Relaxed structures from a DFT study of one triplet O2 molecule in amorphous SiOₓ with x = 1.75 (modelled as Si40O70)

They can include metastable forms, forms that only their symmetry keeps from distorting, and reference structures, such as a clean host or a free molecule. Many lattices were held, and may come from another functional. Learned potentials proposed many of the starting structures, and made any amorphous part.

A cell of the film with one added O2 (72 O and 40 Si atoms, net moment 2 μB), relaxed in r2SCAN+rVV10:
112
Lattice="11.7108 -0.0934 -0.024 -0.0935 11.9076 -0.0671 -0.0239 -0.0672 11.7924" pbc="T T T"
Si 10.569 4.688 -0.003
O 1.158 8.413 0.003
O 2.14 5.915 0.231
Si 7.898 5.985 0.159
O 11.228 6.175 0.157
O 0.197 1.284 0.402
O 4.136 4.18 0.405
O 9.014 4.836 0.424
Si 8.37 0.297 0.527
Si 5.745 3.975 0.51
O 6.452 5.423 0.589
O 10.617 10.034 0.71
O 6.859 11.478 0.837
Si 6.29 9.951 0.852
O 11.339 3.686 0.974
O 8.253 7.307 0.995
Si 0.334 2.432 1.522
O 4.816 9.9 1.539
O 1.925 2.645 1.746
O 8.951 0.979 1.885
O 5.991 3.22 1.93
Si 7.741 8.489 1.972
Si 10.497 9.839 2.322
O 2.669 8.66 2.59
O 9.053 9.175 2.635
O 11.247 1.87 2.84
O -0.007 8.982 2.812
Si 3.858 9.756 2.821
Si 2.828 3.059 3.041
Si 10 0.865 3.129
O 3.158 11.194 3.101
O 10.52 11.263 3.105
O 6.851 7.843 3.16
Si 5.105 3.585 3.26
O 2.113 4.433 3.514
Si 1.33 8.411 3.504
O 5.165 5.194 3.553
O 1.096 6.84 3.849
O 9.619 4.546 3.944
O 2.657 1.789 4.056
O 4.802 9.308 4.072
Si 3.315 0.359 4.385
O 9.219 1.267 4.499
Si 5.931 8.184 4.453
O 5.731 2.894 4.595
Si 1.89 5.619 4.568
O 4.887 0.478 4.756
O 8.84 4.519 4.889
Si 4.9 6.135 4.864
O 1.593 9.228 4.857
O 3.291 6.243 5.098
Si 5.862 1.55 5.508
O 2.349 11.7 5.547
O 6.939 8.785 5.588
Si 8.152 0.944 5.704
O 1.112 4.878 5.782
O 8.105 11.22 5.772
Si 1.992 10.214 6.043
O 5.508 5.395 6.158
Si 7.22 10.087 6.51
O 3.302 9.597 6.783
O 5.769 10.738 6.812
O 5.237 1.756 7.023
O 0.733 10.33 7.039
O 8.598 1.682 7.109
Si 0.947 4.508 7.351
O 7.175 3.872 7.451
Si 6.269 5.197 7.542
O 0.864 7.735 7.493
O 11.129 3.953 7.591
Si 4.466 10.286 7.654
O 7.183 6.5 7.85
O 1.806 3.232 7.914
O 7.947 9.728 7.899
Si 0.339 9.165 8.077
Si 8.225 2.861 8.208
O 10.466 9.063 8.228
O 3.9 11.659 8.293
Si 1.493 6.502 8.351
Si 4.764 1.174 8.469
O 3.117 6.658 8.476
O 9.636 5.815 8.561
Si 10.032 4.239 8.74
O 5.196 5.024 8.742
O 4.969 9.219 8.736
Si 8.365 6.755 8.941
Si 8.987 8.959 8.866
O 3.744 2.173 9.208
Si 2.185 2.551 9.343
O 1.138 9.453 9.436
O 6.033 0.976 9.464
Si 4.149 5.961 9.545
O 1.294 1.258 9.765
O 0.867 6.603 9.843
Si 7.091 2.041 10.112
O 10.628 4.062 10.258
O 4.923 7.164 10.321
Si 4.802 8.772 10.269
O 10.888 11.443 10.319
O 7.827 6.251 10.381
O 9.014 9.618 10.352
O 2.05 3.643 10.545
O 3.379 9.273 10.831
Si 0.642 0.336 10.933
Si 1.797 9.54 10.897
O 6.264 3.127 11.005
O 6.019 9.397 11.114
O 8.095 1.34 11.168
Si 3.033 4.782 11.186
Si 9.788 10.701 11.286
Si 0.907 6.778 11.449
O 1.549 11.064 11.398

A cell of the film with one added O2 (72 O and 40 Si atoms, net moment 2 μB), relaxed in r2SCAN+rVV10:
112
Lattice="11.7108 -0.0934 -0.024 -0.0935 11.9076 -0.0671 -0.0239 -0.0672 11.7924" pbc="T T T"
Si 10.557 4.677 -0.019
O 1.153 8.394 0.008
O 11.215 6.163 0.145
O 2.127 5.895 0.238
Si 7.888 5.995 0.152
O 0.196 1.282 0.407
O 4.133 4.173 0.416
O 8.995 4.828 0.378
Si 8.368 0.289 0.531
Si 5.744 3.984 0.517
O 6.439 5.438 0.574
O 10.608 10.026 0.714
Si 6.293 9.929 0.865
O 6.869 11.453 0.851
O 4.398 1.031 1.037
O 11.312 3.678 0.972
O 8.264 7.288 1.023
Si 0.323 2.434 1.524
O 4.819 9.885 1.552
O 1.911 2.666 1.743
O 8.948 0.978 1.885
O 6.013 3.257 1.946
Si 7.744 8.475 1.99
Si 10.495 9.837 2.327
O 2.671 8.64 2.598
O 9.053 9.171 2.65
O 11.243 1.87 2.844
O -0.005 8.984 2.815
Si 3.856 9.739 2.831
Si 2.829 3.061 3.034
Si 9.995 0.865 3.13
O 3.145 11.171 3.108
O 10.516 11.263 3.105
O 6.853 7.836 3.181
Si 5.104 3.597 3.266
O 2.124 4.435 3.521
Si 1.327 8.405 3.511
O 5.152 5.203 3.571
O 1.084 6.835 3.856
O 2.657 1.779 4.035
O 4.8 9.301 4.085
Si 3.314 0.352 4.376
O 9.215 1.267 4.501
Si 5.93 8.179 4.47
O 5.727 2.899 4.598
Si 1.886 5.618 4.574
O 4.889 0.476 4.737
Si 4.886 6.14 4.884
O 1.593 9.226 4.862
O 3.277 6.259 5.109
Si 5.858 1.547 5.497
O 2.356 11.7 5.549
O 6.935 8.783 5.606
Si 8.146 0.942 5.702
O 1.112 4.867 5.782
O 8.098 11.218 5.767
Si 1.996 10.214 6.045
O 5.482 5.391 6.179
Si 7.216 10.091 6.517
O 3.304 9.594 6.787
O 5.765 10.74 6.822
O 5.23 1.747 7.01
O 0.74 10.33 7.044
O 8.586 1.676 7.112
Si 0.932 4.503 7.349
O 7.175 3.873 7.444
O 0.867 7.73 7.496
O 11.105 3.967 7.573
Si 6.264 5.195 7.551
Si 4.462 10.285 7.664
O 7.179 6.5 7.845
O 1.769 3.219 7.925
O 7.95 9.744 7.904
Si 0.342 9.162 8.079
Si 8.217 2.857 8.21
O 10.468 9.065 8.225
Si 1.492 6.492 8.349
O 3.892 11.659 8.299
Si 4.757 1.176 8.458
O 3.117 6.635 8.47
O 9.62 5.81 8.589
Si 10.023 4.234 8.739
O 4.961 9.221 8.749
O 5.208 5.02 8.767
Si 8.355 6.766 8.939
Si 8.989 8.964 8.863
O 3.738 2.186 9.179
Si 2.176 2.54 9.345
O 1.137 9.442 9.442
O 6.027 0.983 9.453
Si 4.142 5.951 9.554
O 1.304 1.236 9.774
O 0.872 6.592 9.843
Si 7.081 2.041 10.116
O 10.64 4.041 10.246
O 4.896 7.163 10.333
Si 4.79 8.772 10.281
O 10.876 11.445 10.321
O 7.802 6.304 10.386
O 9.014 9.61 10.355
O 2.049 3.623 10.555
O 3.372 9.285 10.846
Si 0.633 0.327 10.942
Si 1.785 9.527 10.908
O 6.255 3.121 11.017
O 6.014 9.384 11.125
O 8.077 1.327 11.171
Si 3.026 4.767 11.194
Si 9.783 10.695 11.289
Si 0.9 6.762 11.449
O 1.512 11.039 11.421
O 4.011 0.6 11.718

A cell of the film with one added O2 (72 O and 40 Si atoms, net moment 2 μB), relaxed in r2SCAN+rVV10:
112
Lattice="11.7108 -0.0934 -0.024 -0.0935 11.9076 -0.0671 -0.0239 -0.0672 11.7924" pbc="T T T"
Si 10.55 4.643 -0.02
O 1.135 8.37 -0.012
O 11.21 6.129 0.142
O 2.124 5.876 0.224
Si 7.878 5.945 0.15
O 0.173 1.229 0.401
O 4.116 4.139 0.402
O 8.995 4.794 0.405
Si 8.353 0.259 0.502
Si 5.724 3.931 0.503
O 6.435 5.377 0.581
O 10.594 9.995 0.702
Si 6.277 9.911 0.841
O 6.843 11.439 0.815
O 11.322 3.639 0.954
O 8.234 7.263 0.99
Si 0.31 2.386 1.513
O 4.802 9.862 1.524
O 1.902 2.595 1.737
O 8.933 0.944 1.857
O 5.967 3.175 1.924
Si 7.725 8.45 1.964
Si 10.477 9.803 2.314
O 2.651 8.614 2.562
O 9.037 9.131 2.631
O 11.218 1.836 2.832
O -0.021 8.953 2.806
Si 3.836 9.713 2.799
Si 2.801 3.008 3.034
Si 9.968 0.831 3.112
O 6.828 7.807 3.148
O 3.131 11.15 3.076
O 10.49 11.229 3.095
Si 5.076 3.542 3.251
O 2.09 4.384 3.503
O 5.137 5.151 3.542
Si 1.316 8.362 3.482
O 1.073 6.791 3.82
O 2.628 1.738 4.05
O 4.774 9.269 4.057
Si 3.294 0.308 4.365
Si 5.905 8.146 4.439
O 9.165 1.234 4.469
O 5.699 2.858 4.59
Si 1.866 5.575 4.551
O 4.867 0.434 4.729
Si 4.872 6.099 4.849
O 1.6 9.16 4.842
O 3.264 6.208 5.079
Si 5.83 1.506 5.492
O 2.351 11.634 5.535
O 6.909 8.745 5.578
Si 8.112 0.902 5.682
O 1.095 4.837 5.77
O 8.082 11.179 5.751
Si 1.994 10.147 6.028
O 0.013 1.361 6.066
O 5.478 5.367 6.149
Si 7.201 10.047 6.496
O 3.3 9.535 6.777
O 5.754 10.702 6.808
O 5.203 1.71 7.007
O 0.73 10.265 7.014
O 8.552 1.644 7.087
O 11.396 0.899 7.163
Si 0.931 4.467 7.339
O 7.163 3.846 7.42
Si 6.247 5.164 7.528
O 0.849 7.682 7.484
O 11.108 3.928 7.578
Si 4.454 10.24 7.649
O 7.155 6.469 7.843
O 1.782 3.189 7.911
O 7.939 9.688 7.879
Si 0.329 9.115 8.065
Si 8.197 2.824 8.188
O 10.455 9.021 8.217
Si 1.482 6.453 8.342
O 3.875 11.611 8.283
Si 4.738 1.129 8.455
O 3.106 6.613 8.468
O 9.604 5.771 8.554
Si 10.009 4.197 8.726
O 5.182 4.975 8.734
O 4.962 9.178 8.732
Si 8.34 6.719 8.933
Si 8.975 8.919 8.851
O 3.724 2.13 9.196
Si 2.167 2.511 9.34
O 6.011 0.934 9.446
O 1.13 9.409 9.421
Si 4.136 5.914 9.537
O 1.283 1.218 9.771
O 0.853 6.556 9.832
Si 7.063 2.003 10.094
O 10.608 4.015 10.242
O 4.91 7.117 10.312
Si 4.789 8.725 10.262
O 8.999 9.577 10.338
O 10.877 11.396 10.305
O 7.801 6.221 10.374
O 2.033 3.604 10.539
O 3.365 9.225 10.823
Si 0.627 0.289 10.93
Si 1.783 9.495 10.885
O 6.238 3.08 10.998
O 8.077 1.299 11.14
O 6.007 9.348 11.106
Si 3.016 4.742 11.18
Si 9.772 10.66 11.271
Si 0.889 6.734 11.437
O 1.535 11.016 11.39

A cell of the film with one added O2 (72 O and 40 Si atoms, net moment 2 μB), relaxed in r2SCAN+rVV10:
112
Lattice="11.7108 -0.0934 -0.024 -0.0935 11.9076 -0.0671 -0.0239 -0.0672 11.7924" pbc="T T T"
Si 10.579 4.742 0.003
O 1.154 8.473 -0.002
O 2.15 5.978 0.231
Si 7.907 6.04 0.171
O 11.237 6.229 0.162
O 0.201 1.334 0.411
O 4.142 4.243 0.416
O 9.024 4.891 0.431
Si 8.38 0.363 0.536
Si 5.751 4.035 0.52
O 6.463 5.48 0.609
O 10.623 10.097 0.72
O 6.87 11.537 0.839
Si 6.304 10.01 0.861
O 11.351 3.739 0.978
O 8.264 7.364 1.002
Si 0.341 2.484 1.53
O 4.832 9.964 1.551
O 1.933 2.694 1.753
O 8.956 1.037 1.899
O 5.995 3.27 1.936
Si 7.753 8.547 1.979
Si 10.508 9.898 2.331
O 2.681 8.717 2.592
O 9.066 9.23 2.644
O 11.254 1.928 2.849
O 0.008 9.041 2.811
Si 3.869 9.814 2.828
Si 2.834 3.113 3.048
Si 10.007 0.922 3.141
O 3.166 11.251 3.112
O 10.529 11.32 3.116
O 6.863 7.901 3.167
Si 5.11 3.636 3.267
O 2.12 4.489 3.516
Si 1.342 8.467 3.508
O 5.175 5.245 3.559
O 1.105 6.896 3.854
O 2.663 1.846 4.067
O 4.809 9.363 4.081
Si 3.318 0.415 4.397
O 9.226 1.323 4.513
Si 5.939 8.238 4.458
O 5.736 2.945 4.603
Si 1.899 5.674 4.572
O 4.887 0.53 4.78
Si 4.909 6.191 4.867
O 1.609 9.281 4.861
O 3.301 6.298 5.101
O 9.639 6.987 5.272
O 10.085 8.118 5.417
Si 5.868 1.604 5.52
O 6.943 8.836 5.598
O 2.344 11.757 5.555
Si 8.158 0.994 5.714
O 1.125 4.931 5.787
O 8.112 11.27 5.776
Si 1.994 10.27 6.05
O 5.523 5.457 6.162
Si 7.233 10.135 6.52
O 3.307 9.66 6.792
O 5.784 10.786 6.834
O 5.252 1.817 7.038
O 0.728 10.377 7.037
O 8.601 1.73 7.123
O 7.199 3.937 7.445
Si 0.957 4.562 7.356
Si 6.284 5.257 7.545
O 0.873 7.786 7.497
O 11.137 4.013 7.597
Si 4.472 10.342 7.667
O 1.813 3.285 7.922
O 7.193 6.563 7.86
O 7.977 9.774 7.898
Si 0.36 9.217 8.091
Si 8.233 2.917 8.215
O 10.496 9.116 8.299
O 3.909 11.719 8.302
Si 1.504 6.554 8.355
Si 4.773 1.233 8.482
O 3.128 6.71 8.481
O 9.641 5.87 8.573
Si 10.041 4.294 8.748
O 5.21 5.077 8.744
O 4.963 9.276 8.754
Si 9 9.015 8.892
Si 8.373 6.811 8.955
O 3.752 2.231 9.218
Si 2.192 2.608 9.353
O 1.202 9.511 9.425
O 6.04 1.035 9.48
Si 4.162 6.013 9.548
O 1.301 1.315 9.775
O 0.872 6.658 9.845
Si 7.096 2.105 10.123
O 10.638 4.114 10.264
O 4.935 7.215 10.327
Si 4.811 8.824 10.286
O 10.898 11.493 10.324
O 7.829 6.302 10.391
O 9.001 9.686 10.373
O 2.057 3.701 10.553
Si 0.65 0.389 10.941
O 3.398 9.323 10.871
Si 1.816 9.597 10.905
O 6.268 3.194 11.01
O 6.034 9.446 11.126
O 8.102 1.411 11.183
Si 3.041 4.84 11.191
Si 9.794 10.764 11.296
Si 0.913 6.836 11.449
O 1.559 11.119 11.404

A cell of the film with one added O2 (72 O and 40 Si atoms, net moment 2 μB), relaxed in r2SCAN+rVV10:
112
Lattice="11.7661 0.1182 -0.249 0.117 11.8672 0.2287 -0.248 0.2287 11.9931" pbc="T T T"
O 2.658 5.676 0.057
O 10.845 8.347 0.182
O 5.721 10.98 0.34
O 3.317 0.487 0.582
Si 9.419 7.82 0.753
O 8.196 1.392 0.989
O 0.226 5.371 1.041
O 4.866 8.18 1.023
O 4.662 4.289 1.113
Si 4.825 11.786 1.434
O 8.698 8.986 1.603
O 9.726 6.495 1.651
O 5.695 1.062 1.806
Si 11.144 5.807 2.127
Si 7.268 0.836 2.215
O 1.227 1.925 2.324
O 5.994 6.302 2.347
Si 5.501 4.765 2.388
O 6.817 3.853 2.528
Si 5.331 7.78 2.533
O 2.031 2.759 2.723
O 4.434 10.81 2.657
O 7.664 11.129 2.703
O 10.966 4.364 2.86
Si 7.928 9.547 2.911
O 6.524 8.752 3.087
O 2.039 7.222 3.47
O 11.466 8.795 3.481
O 7.561 1.639 3.59
O 4.555 4.589 3.689
Si 0.44 7.196 3.813
O 10.361 1.913 3.909
Si 7.441 3.23 3.884
Si 3.471 7.781 4.024
Si 10.38 3.533 4.124
O 8.823 3.949 4.224
O 8.913 9.306 4.181
Si 3.992 10.713 4.198
O 3.17 9.342 4.381
Si 10.476 9.575 4.533
O 10.728 11.169 4.451
O 3.022 11.93 4.627
Si 10.814 0.731 4.928
O 6.516 3.59 5.159
Si 4.973 4.096 5.187
O 5.289 10.634 5.176
O 0.608 0.971 5.377
O 0.225 6.752 5.385
O 3.912 7.02 5.39
O 4.11 2.757 5.461
Si 2.087 0.481 5.753
O 10.843 9.029 6.027
Si 11.173 4.093 6.228
O 10.046 0.742 6.38
O 0.96 4.419 6.493
Si 4.367 5.931 6.506
Si 0.238 7.808 6.628
O 1.714 8.478 6.577
Si 3.28 2.18 6.746
O 6.575 8.871 6.723
Si 5.519 10.101 6.692
O 10.134 5.22 6.761
O 2.019 11.065 6.945
O 7.969 6.579 7.146
O 11.106 2.88 7.319
O 4.114 9.546 7.317
O 3.133 5.435 7.443
Si 2.496 9.608 7.422
Si 2.197 4.101 7.49
O 5.408 6.636 7.521
O 6.083 11.365 7.525
Si 6.75 7.527 7.625
O 4.303 1.525 7.837
Si 10.17 1.632 7.765
Si 9 5.55 7.861
O 6.888 1.898 8.027
O -0.001 7.179 8.084
Si 5.697 0.814 8.202
O 8.259 4.189 8.373
Si 8.211 2.582 8.69
O 1.971 9.398 8.924
O 10.951 0.863 8.972
O 1.634 3.883 8.983
O 9.701 6.318 9.114
O 7.038 7.967 9.143
Si 11.126 7.086 9.32
O 5.597 0.319 9.732
O 2.337 1.683 10.263
O 8.127 2.358 10.322
O 10.905 10.396 10.272
Si 2.183 3.275 10.363
O 0.312 5.983 10.441
Si 2.428 9.424 10.461
O 3.748 8.533 10.576
Si 11.056 11.967 10.636
O 3.62 3.975 10.691
Si 6.995 8.474 10.672
O 7.228 10.09 10.686
Si 11.344 8.918 10.769
O 2.804 10.943 10.841
Si 6.574 11.503 11.155
Si 2.138 0.434 11.268
O 9.688 0.533 11.328
O 4.88 6.3 11.281
O 1.189 8.863 11.345
Si 8.185 1.146 11.434
O 0.536 0.273 11.503
O 1.113 3.722 11.509
O 8.193 7.729 11.492
Si 4.927 7.919 11.489
Si 3.836 5.174 11.76
Si 0.914 5.324 11.78

A cell of the film with one added O2 (72 O and 40 Si atoms, net moment 2 μB), relaxed in r2SCAN+rVV10:
112
Lattice="11.7661 0.1182 -0.249 0.117 11.8672 0.2287 -0.248 0.2287 11.9931" pbc="T T T"
O 8.922 4.383 -0.081
O 2.645 5.668 0.076
O 10.862 8.362 0.189
O 5.71 10.978 0.337
O 3.306 0.481 0.592
Si 9.434 7.85 0.763
O 8.193 1.39 0.978
O 0.196 5.385 1.023
O 4.861 8.179 1.025
O 4.663 4.29 1.117
Si 4.821 11.787 1.435
O 8.708 9.027 1.592
O 9.731 6.541 1.686
O 5.693 1.069 1.797
Si 11.144 5.82 2.128
Si 7.265 0.844 2.208
O 5.998 6.304 2.343
Si 5.505 4.767 2.388
O 6.822 3.857 2.529
Si 5.336 7.782 2.533
O 4.446 10.81 2.662
O 7.655 11.139 2.71
O 10.968 4.372 2.854
Si 7.93 9.559 2.909
O 6.534 8.751 3.077
O 2.049 7.221 3.477
O 11.475 8.796 3.477
O 7.564 1.645 3.584
O 4.562 4.592 3.692
Si 0.449 7.197 3.814
O 10.372 1.917 3.9
Si 7.446 3.233 3.885
Si 3.479 7.782 4.03
Si 10.388 3.537 4.118
O 8.829 3.95 4.223
O 8.918 9.309 4.174
Si 4.006 10.711 4.202
O 3.176 9.343 4.384
O 10.732 11.171 4.433
Si 10.482 9.578 4.524
O 3.043 11.931 4.633
Si 10.822 0.73 4.914
O 6.522 3.593 5.161
Si 4.978 4.098 5.19
O 5.304 10.619 5.178
O 0.618 0.964 5.362
O 0.223 6.754 5.385
O 3.921 7.023 5.396
O 4.116 2.759 5.465
Si 2.095 0.48 5.751
O 10.846 9.036 6.021
Si 11.178 4.089 6.226
O 10.056 0.734 6.367
O 0.963 4.421 6.494
Si 4.369 5.929 6.511
Si 0.234 7.812 6.626
O 1.713 8.477 6.576
Si 3.281 2.181 6.747
O 6.582 8.861 6.738
Si 5.524 10.089 6.697
O 10.136 5.208 6.768
O 2.026 11.064 6.943
O 7.971 6.564 7.151
O 11.117 2.868 7.309
O 4.115 9.535 7.314
O 3.135 5.434 7.447
Si 2.499 9.605 7.419
Si 2.198 4.1 7.493
O 5.41 6.628 7.53
O 6.079 11.355 7.532
Si 6.755 7.514 7.635
O 4.301 1.521 7.837
Si 10.175 1.624 7.751
Si 9.002 5.538 7.868
O 6.887 1.893 8.001
O -0.013 7.185 8.082
Si 5.696 0.811 8.198
O 8.263 4.177 8.384
Si 8.213 2.564 8.671
O 1.975 9.397 8.921
O 10.944 0.859 8.97
O 1.63 3.879 8.984
O 9.702 6.309 9.121
O 7.047 7.941 9.155
Si 11.125 7.082 9.321
O 5.602 0.331 9.733
O 2.334 1.684 10.268
O 8.127 2.308 10.294
O 10.916 10.389 10.256
Si 2.173 3.275 10.367
O 0.323 5.98 10.43
Si 2.435 9.427 10.457
O 3.763 8.546 10.571
Si 11.056 11.958 10.63
O 3.608 3.975 10.699
Si 7 8.465 10.679
O 7.208 10.084 10.671
Si 11.354 8.916 10.768
O 2.805 10.947 10.837
Si 6.566 11.495 11.154
Si 2.136 0.433 11.271
O 9.689 0.508 11.331
O 4.86 6.301 11.279
O 1.2 8.858 11.341
Si 8.185 1.119 11.43
O 0.533 0.267 11.5
O 1.097 3.72 11.51
O 8.213 7.749 11.5
Si 4.928 7.916 11.492
O 7.495 4.856 11.697
Si 3.825 5.173 11.767
Si 0.903 5.323 11.779

A cell of the film with one added O2 (72 O and 40 Si atoms, net moment 2 μB), relaxed in r2SCAN+rVV10:
112
Lattice="11.7661 0.1182 -0.249 0.117 11.8672 0.2287 -0.248 0.2287 11.9931" pbc="T T T"
O 10.845 8.326 0.178
O 5.71 10.991 0.334
O 3.313 0.503 0.593
Si 9.423 7.8 0.759
O 8.186 1.389 0.976
O 0.212 5.374 1.016
O 4.857 8.166 1.029
O 4.621 4.291 1.135
Si 4.819 11.79 1.435
O 8.709 8.979 1.598
O 9.731 6.483 1.67
O 5.691 1.057 1.819
Si 11.159 5.799 2.121
Si 7.268 0.834 2.21
Si 5.483 4.756 2.397
O 5.982 6.291 2.36
O 6.799 3.842 2.512
Si 5.333 7.776 2.537
O 4.424 10.796 2.642
O 7.667 11.126 2.692
O 11.019 4.354 2.858
Si 7.937 9.545 2.903
O 6.537 8.743 3.077
O 2.051 7.203 3.464
O 11.481 8.792 3.461
O 7.572 1.641 3.581
O 4.554 4.571 3.709
Si 0.451 7.191 3.801
O 10.378 1.911 3.9
Si 7.454 3.236 3.861
Si 3.473 7.778 4.024
Si 10.398 3.531 4.11
O 8.842 3.96 4.161
O 8.929 9.318 4.17
Si 3.988 10.696 4.184
O 3.144 9.337 4.369
O 10.759 11.172 4.438
Si 10.496 9.58 4.513
O 3.049 11.927 4.633
Si 10.844 0.734 4.917
O 5.295 10.578 5.143
O 6.554 3.613 5.151
Si 5.003 4.093 5.204
O 0.638 0.985 5.359
O 0.232 6.751 5.373
O 3.922 7.022 5.39
O 4.17 2.74 5.498
Si 2.108 0.481 5.754
O 10.861 9.032 6.005
Si 11.166 4.093 6.226
O 10.085 0.743 6.373
O 0.952 4.424 6.494
Si 4.37 5.932 6.509
Si 0.241 7.804 6.618
O 1.719 8.468 6.587
O 10.119 5.219 6.748
O 6.572 8.873 6.746
Si 5.504 10.091 6.675
Si 3.296 2.179 6.76
O 2.01 11.061 6.938
O 7.953 6.574 7.148
O 11.106 2.888 7.325
O 4.105 9.541 7.309
O 3.13 5.432 7.433
Si 2.49 9.608 7.425
Si 2.194 4.098 7.482
O 5.394 6.641 7.538
O 6.034 11.391 7.468
Si 6.742 7.524 7.642
Si 10.184 1.627 7.765
O 4.295 1.546 7.886
Si 8.989 5.545 7.855
O 6.893 1.885 8.009
O -0.019 7.181 8.072
O 9.06 9.969 8.051
Si 5.693 0.812 8.193
O 8.257 4.179 8.366
O 8.681 11.043 8.495
Si 8.214 2.57 8.678
O 1.973 9.411 8.932
O 10.971 0.868 8.978
O 1.643 3.873 8.978
O 9.688 6.319 9.105
O 7.034 7.953 9.162
Si 11.114 7.084 9.309
O 5.623 0.27 9.707
O 2.334 1.669 10.259
O 8.121 2.342 10.308
O 10.94 10.397 10.292
Si 2.179 3.261 10.359
O 0.299 5.968 10.417
Si 2.43 9.415 10.47
O 3.754 8.527 10.575
Si 11.066 11.971 10.643
O 3.614 3.956 10.704
Si 6.991 8.439 10.699
O 7.226 10.052 10.744
Si 11.351 8.907 10.772
O 2.795 10.93 10.876
Si 6.578 11.482 11.158
Si 2.136 0.433 11.282
O 9.686 0.527 11.322
O 4.87 6.281 11.289
O 1.197 8.829 11.347
Si 8.181 1.134 11.425
O 0.534 0.286 11.524
O 1.1 3.711 11.496
O 8.191 7.688 11.509
Si 4.92 7.899 11.497
Si 3.818 5.162 11.765
Si 0.9 5.315 11.758
O 2.392 5.9 12.028

A cell of the film with one added O2 (72 O and 40 Si atoms, net moment 2 μB), relaxed in r2SCAN+rVV10:
112
Lattice="11.7661 0.1182 -0.249 0.117 11.8672 0.2287 -0.248 0.2287 11.9931" pbc="T T T"
O 10.852 8.36 0.194
O 5.715 10.977 0.343
O 3.312 0.491 0.579
Si 9.426 7.826 0.762
O 8.202 1.395 0.989
O 0.248 5.382 1.049
O 4.85 8.184 1.023
O 4.642 4.303 1.117
Si 4.821 11.794 1.433
O 9.736 6.493 1.647
O 8.703 8.985 1.621
O 5.697 1.072 1.792
O 1.472 10.12 1.924
Si 11.152 5.806 2.129
Si 7.267 0.842 2.21
Si 5.485 4.771 2.392
O 5.973 6.31 2.359
O 6.805 3.863 2.522
Si 5.313 7.79 2.534
O 0.99 11.054 2.553
O 4.438 10.829 2.668
O 7.661 11.135 2.701
O 10.983 4.359 2.855
Si 7.915 9.551 2.917
O 6.507 8.762 3.08
O 2.023 7.255 3.484
O 11.422 8.782 3.5
O 7.555 1.648 3.585
O 4.543 4.583 3.695
Si 0.425 7.198 3.827
O 10.362 1.911 3.898
Si 7.438 3.24 3.874
Si 3.461 7.802 4.033
Si 10.382 3.531 4.115
O 8.826 3.954 4.201
O 8.878 9.305 4.203
Si 4.009 10.731 4.212
O 3.182 9.363 4.404
O 10.694 11.161 4.465
Si 10.442 9.568 4.555
O 3.046 11.95 4.648
Si 10.801 0.728 4.923
O 6.521 3.606 5.155
Si 4.975 4.102 5.194
O 5.311 10.645 5.181
O 0.599 0.952 5.367
O 0.218 6.752 5.398
O 3.905 7.027 5.39
O 4.121 2.761 5.48
Si 2.083 0.491 5.759
O 10.82 9.021 6.046
Si 11.165 4.095 6.226
O 10.025 0.756 6.37
O 0.952 4.422 6.497
Si 4.362 5.94 6.508
Si 0.228 7.811 6.638
O 1.698 8.494 6.572
O 6.578 8.878 6.733
Si 5.522 10.107 6.699
Si 3.272 2.19 6.755
O 10.123 5.22 6.757
O 2.023 11.076 6.955
O 7.959 6.581 7.144
O 11.098 2.883 7.317
O 4.111 9.547 7.306
O 3.125 5.447 7.441
Si 2.494 9.614 7.417
Si 2.19 4.111 7.494
O 5.399 6.647 7.525
O 6.077 11.367 7.543
Si 6.746 7.532 7.632
O 4.288 1.522 7.846
Si 10.153 1.639 7.756
Si 8.99 5.553 7.859
O 6.873 1.907 8.03
O 0.001 7.178 8.095
Si 5.685 0.82 8.212
O 8.248 4.195 8.375
Si 8.199 2.588 8.689
O 1.975 9.396 8.919
O 10.929 0.855 8.954
O 1.633 3.894 8.99
O 9.69 6.324 9.109
O 7.039 7.965 9.15
Si 11.116 7.084 9.326
O 5.589 0.331 9.744
O 2.361 1.692 10.254
O 8.123 2.36 10.32
O 10.919 10.398 10.275
Si 2.196 3.283 10.363
O 0.29 5.969 10.445
Si 2.43 9.421 10.456
O 3.759 8.541 10.568
Si 11.053 11.973 10.622
O 3.633 3.986 10.684
Si 7 8.481 10.678
O 7.225 10.098 10.684
Si 11.347 8.917 10.774
O 2.795 10.943 10.841
Si 6.569 11.507 11.16
Si 2.142 0.444 11.256
O 9.686 0.532 11.32
O 4.893 6.308 11.284
O 1.195 8.842 11.332
Si 8.184 1.148 11.434
O 0.535 0.309 11.469
O 1.131 3.724 11.517
O 8.202 7.743 11.498
Si 4.93 7.927 11.491
Si 3.84 5.187 11.753
Si 0.919 5.327 11.778
O 2.413 5.923 12.023
